When Pd1 Rh1 Ta6 (space group Pm-3, No. 200) is calculated with r²SCAN, the electrons per atom (filled shells, Ta 5d) is 4.0, the band centre from the Fermi level (filled shells, Ta 5d) is -2.44 eV, the electrons per atom (filled shells, Rh 4d) is 8.1, the band centre from the Fermi level (filled shells, Rh 4d) is -3.41 eV, the electrons per atom (filled shells, Pd 4d) is 9.0 and the band centre from the Fermi level (filled shells, Pd 4d) is -4.33 eV.
We ran r2SCAN+rVV10 on Ag1 Cl3 Pb1 (space group Cm, No. 8) and found that its electron density of states mass is 2.1 m_e, its effective density of conduction states at 300 K is 7.5e+19 per cm³, its distance to the next conduction band is 0.25 eV, its hole mass is 1.3 m_e, its hole density of states mass is 5.1 m_e and its effective density of valence states at 300 K is 2.9e+20 per cm³.